First-principles data

## NiCoFe2 (space group Pmma, orthorhombic)
optB88-vdW results
net spin moment: 1.72 μB per atom